First-principles data

HSE06 gives a (0001)-oriented MnCo3 surface (space group R-3m, no. 166) (film 9.9 angstroms in thickness) (remark: doubtful: it includes the strain energy of another functional's geometry) a surface energy per unit area of 1.74 J/m².
vdW-DF-cx predicts that the neutral Zn_La defect (17-fold site) in La3Au3Zn8 (space group P-1, no. 2) (28-site supercell, all Δμ = 0 relative to the elemental phases) (remark: doubtful: it includes the strain energy of another functional's geometry) has an energy of formation of 3.13 eV.
r2SCAN predicts that NbMo3As6 (space group Cm, no. 8) has a density of states within about 0.4 eV of the Fermi energy of 0.408 states/eV per atom and a mixing energy relative to Mo2As3 and Nb2As3 in the C2/m structure of -6.237 meV/atom.
TM gives a (0 1 0)-oriented Y2IrNi surface (space group Amm2, no. 38) (film 11.6 angstroms in thickness) (remark: doubtful: it includes the strain energy of another functional's geometry) a surface energy per unit area of 1.69 J/m².
PBEsol gives the Sn_Ir defect (next to 3 Ir and 7 Si) in Ir4Si5 (space group P21/m, no. 11) (substitution level 1/16) a substitution energy of 4.01 eV.
r2SCAN predicts that a (0 1 0)-oriented Y6C2NTe3 surface (space group C2/m, no. 12) (film 5.6 angstroms in thickness) has a workfunction of 3.24 eV.
PBEsol gives a sheet of In3GaSe3S (remark: doubtful) an ionization potential of 5.92 eV.
optPBE-vdW gives the neutral Va_Se defect in Ta3WS6Se2 (space group Imm2, no. 44) (calculated in a cell of 24 atoms) a density of states within about 0.4 eV of the Fermi energy of 0.360 states/eV per atom.